At the r2SCAN level, chalcopyrite ZnSiAs2 [I-42d] shows a shear modulus G of 49 GPa and a Young's modulus E of 121 GPa.

At the r2SCAN level, tetragonal TlInTe2 [I4/mcm] shows a shear modulus G of 13 GPa and a Young's modulus E of 33 GPa.

At the r2SCAN level, ordered Mg0.5Zn0.5Se [I-42d, No. 122] shows a shear modulus G of 22 GPa and a Young's modulus E of 59 GPa.

According to r2SCAN, Ba2TaO4 [I4/mmm, No. 139] has a shear modulus G of 57 GPa and a Young's modulus E of 149 GPa.

At the r2SCAN level, Ti3C2 [P-3m1, No. 164] (non-spin-polarized) shows a shear modulus G of 45 GPa and a Young's modulus E of 124 GPa.

According to r2SCAN, SrCd2Ga2 [I4/mmm, No. 139] has a shear modulus G of 33 GPa and a Young's modulus E of 82 GPa.

At the r2SCAN level, CuCdGaS3 [Cm] shows a shear modulus G of 28 GPa and a Young's modulus E of 74 GPa.

According to r2SCAN, beta-Sn [I41/amd] has a shear modulus G of 25 GPa and a Young's modulus E of 66 GPa. When Sn (I41/amd) is measured, the shear modulus is 20 GPa and the Young's modulus is 55 GPa (298 K).